{"formula": "thermal ALD of TiSi2 on Si-terminated C54-TiSi2(111) from TiCpCl3, then SiHCl3, then H2", "case": "doses: 10 Pa for 2 s then 100 Pa for 10 s then 100 Pa for 10 s, with 5 s purges", "xc": "a mean-field microkinetic model on optB88-vdW//rev-vdW-DF2 (worse than guessing on published processes)", "remark": "this model missed its lab check; the model has no sink for the precursor's carbon, so any that stays limits growth; saturation is unsure, as dense layers rebuild the surface; etching, with solid C favoured; that may be false, as this functional puts deposition too far uphill; the amount may depend on the film's assumed reach", "net growth per cycle of silicon at a deposition temperature of 300 °C [atoms/nm²]": -10, "net growth per cycle of titanium at a deposition temperature of 300 °C [atoms/nm²]": -5.0, "net growth per cycle of silicon at a deposition temperature of 400 °C [atoms/nm²]": -10, "net growth per cycle of titanium at a deposition temperature of 400 °C [atoms/nm²]": -5.0}
{"formula": "thermal ALD of WSi2 on Si-terminated tetragonal WSi2(112) from WO2Cl2, then SiH4", "case": "doses: 10 Pa for 2 s then 100 Pa for 10 s, with 5 s purges", "xc": "a mean-field microkinetic model on optB88-vdW//rev-vdW-DF2 (worse than guessing on published processes)", "remark": "this model missed its lab check; some by-products' volatility is assumed; saturation is unsure, as dense layers rebuild the surface; no growth of WSi2, with solid SiO2 favoured; that may be false, as this functional puts deposition too far uphill", "net growth per cycle of silicon at a deposition temperature of 300 °C [atoms/nm²]": 0.00, "net growth per cycle of tungsten at a deposition temperature of 300 °C [atoms/nm²]": 0.00, "net growth per cycle of silicon at a deposition temperature of 400 °C [atoms/nm²]": 0.00, "net growth per cycle of tungsten at a deposition temperature of 400 °C [atoms/nm²]": 0.00}